Computed values

## clean surface of InGaZnO<sub>4</sub> in the amorphous phase, surface In atom (bonded to 4 O, and to Cl of the adsorbate; 1.1 Å below the adsorbate-free surface's top heavy atom) beside intact adsorbed Si2Cl6, coverage 0.86 per nm²
PBEsol ΔSCF on r²SCAN+rVV10 geometries results
remark: its lab check passed, but had no case like this; one small patch, and a learned potential made the glass; at best metastable, as a reacted form is lower
XPS chemical shift of In 3d5/2 from the substrate component: 0.47 eV